Calculated properties

compound  symmetry  case  theory  remark  lowest stable charge [e]
cubic cadmium(II) sulfide  F-43m, no. 216  Pd(i) center  DD-RSH-CAM  a lower state may be missing; a further charge may be stable; this method missed its lab check  0.00
Al7BN8  Cm, no. 8  Ce(B) center, ordered phase of the alloy  DD-RSH-CAM  the carriers may be the host's own; a charge may not be stable; not checked against measurements  -2
monoclinic arsenic(III) telluride  -  Pt(i) center  DD-RSH-CAM  a lower state may be missing; a further charge may be stable; this method missed its lab check  0.00
YAG (yttrium aluminum garnet)  -  Cu(Al) center, Wyckoff 16a site, 6-fold coordinated by O, mean neighbour distance 1.92 Å  HSE06  this method missed its lab check  -2
c-boron nitride  -  Pt(B) center  DD-RSH-CAM  -  -3
zinc-blende cadmium(II) telluride  F-43m, no. 216  Mo(i) center  HSE06  a lower state may be missing; a further charge may be stable; this method missed its lab check  0.00